Calculated properties

With r2SCAN on HSE06 geometries, we obtain for a germanium-on-silicon substitution adjacent to a carbon-on-silicon substitution (Ge(Si)–C(Si)) in quartz (SiO2) in P3221 (charge +1, spin 1/2, about C1 symmetry, nucleus: Si with 4 O at 1.61 Å, 4.12 Å from the atom with the most spin) a site spin magnetisation (Voronoi-cell integration) of 0.000 electrons.
With r2SCAN + transition-state theory, we obtain for interstitial H in amorphous InGaZnO4 of low density (5.53 g/cm³) (168-atom sample no. 8) (remark: a learned potential made the glass; the activation energy is too high, to judge by measurements) a log₁₀(D / cm² s⁻¹) at 100 °C for EF = E_CBM, including trapping at q = -1 of -18.9, a log₁₀(D / cm² s⁻¹) at 200 °C for EF = E_CBM, including trapping at q = -1 of -15.1, a log₁₀(D / cm² s⁻¹) at 300 °C for EF = E_CBM, including trapping at q = -1 of -12.7 and a log₁₀(D / cm² s⁻¹) at 400 °C for EF = E_CBM, including trapping at q = -1 of -10.9.